Calculated properties

| Compound | Symmetry | Functional | Isotropic aggregate V_S [km s⁻¹] | Debye temperature from elastic constants [K] |
|---|---|---|---|---|
| TaNb2B6 | R-3m, no. 166 | PBEsol | 5.050 | 796.3 |